crystal; space group; system; theory; remark; result
reaction Ti(CH3CH(CH3)O)4* + H* → Ti(CH3CH(CH3)O)3* + CH3CH(CH3)OH* on Al-terminated Al3Ti(110); -; -; RPBE//rev-vdW-DF2; "the saddle is only one stage's, and another may be higher; DFT didn't follow the whole path"; Ea relative to separately adsorbed reactants 1.64 eV
a shorted capacitor of polar (Pca21) Hf0.5Zr0.5O2 (001) between Mo(110) electrodes; -; 8 cation planes thick, ordered alloy, bcc Mo strained to fit the film, abrupt single-domain model, polarization counted from cubic fluorite, with Y in place of all the outermost cations and 1/2 O removed for each outermost cation at its top interface, polarized toward the top interface, at the interface that the polarization points away from; r2SCAN+rVV10; not checked against measurements; "N_contacts/A for Hf(film)–Mo(electrode) 13.9 per nm²; d_min(Hf_film–Mo_electrode) 2.93 Å; mean interfacial bond length between film Hf and electrode Mo 3.45 Å"
amorphous SiO2 with 4.1 OH per nm²; -; "reaction WF6 → WF5* + F* at a full inhibitor layer of (dimethylamino)trimethylsilane (bound by SiMe3(NMe2) + H* → SiC3H9* + C2H7N; 2.8 per nm²), 1.45 nm² cell, gas at 10 Pa"; transition-state theory on HSE06-D3(BJ)//r2SCAN+rVV10; "not checked against measurements; from a constrained structure, not a true saddle; includes a rearrangement of the surface; one patch of a glass that a learned potential made; the slab has a lower form; with estimated vibrations"; decadic logarithm of the rate coefficient in s⁻¹ for reaction out of the adsorbed state at 400 °C 2.7
gas-phase reaction AlF3(NH3) → AlF3 + NH3; -; -; a collision-limit estimate on CCSD(T)//PBE0-D3(BJ); not checked against measurements; "log10 of the upper limit to the high-pressure-limit rate constant (s⁻¹) at 200 °C -0.9; log10 of the upper limit to the high-pressure-limit rate constant (s⁻¹) at 300 °C 2.2; log10 of the upper limit to the high-pressure-limit rate constant (s⁻¹) at 400 °C 4.4"
Si–O bond-breaking reaction in NH3-assisted aqueous hydrolysis of a low-k organosilicate, modeled by the Si(CH3)3-OSiH3 cluster; -; 3 further explicit waters, etchant at 1 mol/L, direct path with no adduct; r2SCAN-D4/SMD//B3LYP-D4; "this method missed its lab check; the change with temperature is unreliable"; log10 of the reaction rate per bond in 1/s from the Eyring equation at 80 °C with 1 M etchant -1.7
TaPt3; Pmmn; r2SCAN structure, axes a < c < b; PBEsol + Boltzmann transport with a constant mean free path; "the same calculation in r2SCAN missed its lab check; so anisotropic that a polycrystal's value can lie far from the mean"; "effective carrier density derived from the magnitude of the averaged Hall coefficient at 295 K 2.55 ×10²² cm⁻³; Hall mobility μH at 295 K per nanometer of mean free path 1.58 cm²/Vs"
Ir; Fm-3m; interstitial S, most stable site, S next to 6 Ir, S taken from H2S with release of H2; PBEsol on rescaled r2SCAN geometries; "not checked against measurements; the small cell strains the interstitial, raising its energy"; "solution energy without ZPE correction 5.18 eV; solution energy with zero-point vibrational energy (ZPVE) evaluated at the r2SCAN level 5.14 eV"
bare (100) surface of TiN; -; ordered monolayer of the phosphonic acid C4H11O3P (R-PO(OH)2 → RPO3H* + ½ H2, R = butyl), 3.2 molecules per nm², 2 per cell; r2SCAN+rVV10 on rev-vdW-DF2 geometries; not checked against measurements; "energy of reaction per attached molecule starting from the unfunctionalised substrate and the gas (negative if downhill) -3.65 eV; work function Φ of the uncoated substrate 2.79 eV"
Si vacancy near the pseudomorphic Si0.75Ge0.25/Si(001) interface; -; 2.0 Å into the Si from interface 1, at a site bonded to 4 Si; TASK; "one site in one model; a nearby site is lower; a lower state of another sort isn't counted; the same calculation in HSE06 missed its lab check"; "disproportionation energy U_eff for 2 D^q → D^(q+1) + D^(q−1), q = +1 0.05 eV; disproportionation energy U_eff for 2 D^q → D^(q+1) + D^(q−1), q = 0 0.64 eV; disproportionation energy U_eff for 2 D^q → D^(q+1) + D^(q−1), q = -1 0.05 eV"
W(110) (clean surface); -; "reaction [C4H4S]* + Mo(CO)6 → [C4H4S]Mo(CO)5* + CO at a full inhibitor layer of thiophene (bound by thiophene → C4H4S*; 2.7 per nm²), 1.48 nm² cell, gas at 10 Pa"; transition-state theory on rev-vdW-DF2//r2SCAN+rVV10; "not checked against measurements; other bonds change too; with estimated vibrations"; "Ea,des of the gaseous product at 250 °C (Arrhenius) 2.60 eV; log10[k_des(product) (s⁻¹)] at 250 °C -7.0"
GaAs; F-43m; ordered alloy with Zn on 1 of 8 Ga sites, neutral Ga7ZnAs8 cell of symmetry F-43m, in tension along [111], other stresses relaxed; DFT-r2SCAN; -; "separation of the gallium–arsenic neighbours most extended by the load at 12.5% applied tensile strain 2.714 Å; separation of the gallium–arsenic neighbours most extended by the load at 15% applied tensile strain 2.808 Å; separation of the gallium–arsenic neighbours most extended by the load at 16.5% applied tensile strain 2.890 Å; separation of the gallium–arsenic neighbours most extended by the load at 17.5% applied tensile strain 2.949 Å; separation of the gallium–arsenic neighbours most extended by the load at 18.8% applied tensile strain 3.013 Å; separation of the gallium–arsenic neighbours most extended by the load at 20% applied tensile strain 3.557 Å"
Si–Si bond rupture in aqueous medium with F⁻ as the etching species (silicon represented by the cluster SiHF2–SiH3); -; 3 further explicit waters, etchant at 1 mol/L, associative path; LC-ωPBE-D3(BJ)/SMD//B3LYP-D4; "this method missed its lab check; in ωB97M-V/SMD it lies below a neighboring minimum, so is no barrier from that side"; ΔG_TS4 relative to the sum of the isolated reactants (transfer of 2 H, T = 25 °C) 45.1 kJ/mol
gas-phase reaction LaCl3(OMe2) → LaCl3 + Me2O; -; -; ωB97M(2)//PBE0-D3(BJ); not checked against measurements; bond dissociation enthalpy at 298 K 117.3 kJ/mol
amorphous InGaZnO4 with a low mass density of 5.24 g cm⁻³; -; O atom (bonded to 2 In and 2 Zn at 2.03 to 2.30 Å), defect-free, quenched sample 2; HSE06 on r2SCAN geometries; "such values missed their lab check; a learned potential made the glass; the sign means little, as η is near 1"; ¹⁷O NMR quadrupolar coupling parameter C_Q -2.18 MHz
gas-phase reaction Cr(hfac)3 → Cr(hfac)2 + hfac; -; hfac: hexafluoroacetylacetonato; a collision-limit estimate on PBE0-D3(BJ); not checked against measurements; "log10 of the upper limit to the high-pressure-limit rate constant (s⁻¹) at 200 °C -13.5; log10 of the upper limit to the high-pressure-limit rate constant (s⁻¹) at 300 °C -7.2; log10 of the upper limit to the high-pressure-limit rate constant (s⁻¹) at 400 °C -2.9"
gas-phase bond fission of MoOS2 yielding MoS2 + O; -; -; r2SCAN-D4//ωB97X-D3(BJ); not checked against measurements; D_0 6.03 eV